Simulation summary

r2SCAN run on Y2Mn4Ga3C3 [C2] finished: mean Bader effective charge Q_B of Y = 1.69 e, mean Bader effective charge Q_B of Mn = 0.79 e, mean Bader effective charge Q_B of Ga = -0.62 e, mean Bader effective charge Q_B of C = -1.56 e
r2SCAN run on ordered La5Sn1.5Ge1.5 [P-62m] finished: mean Bader effective charge Q_B of La = 1.15 e, mean Bader effective charge Q_B of Sn = -1.91 e, mean Bader effective charge Q_B of Ge = -1.92 e
r2SCAN run on Zr4Ti2Ga3C3 [C2/c] finished: mean Bader effective charge Q_B of Zr = 1.66 e, mean Bader effective charge Q_B of Ti = 1.51 e, mean Bader effective charge Q_B of Ga = -1.07 e, mean Bader effective charge Q_B of C = -2.15 e
r2SCAN+rVV10 run on Ca2LaMgN [P4/mmm] finished: mean Bader effective charge Q_B of Ca = 1.26 e, mean Bader effective charge Q_B of La = 1.05 e, mean Bader effective charge Q_B of Mg = -1.59 e, mean Bader effective charge Q_B of N = -1.98 e
r2SCAN run on LaMn2Si2 [I4/mmm] finished: mean Bader effective charge Q_B of La = 1.48 e, mean Bader effective charge Q_B of Mn = 0.36 e, mean Bader effective charge Q_B of Si = -1.10 e
r2SCAN run on PtAu2Al6 [Immm] finished: mean Bader effective charge Q_B of Pt = -4.29 e, mean Bader effective charge Q_B of Au = -3.53 e, mean Bader effective charge Q_B of Al = 1.89 e
r2SCAN run on Y2NiSe [Cmcm] finished: mean Bader effective charge Q_B of Y = 1.60 e, mean Bader effective charge Q_B of Ni = -1.63 e, mean Bader effective charge Q_B of Se = -1.58 e
r2SCAN+rVV10 run on Y4Bi3Sb [P2/c] finished: mean Bader effective charge Q_B of Y = 1.71 e, mean Bader effective charge Q_B of Bi = -1.69 e, mean Bader effective charge Q_B of Sb = -1.79 e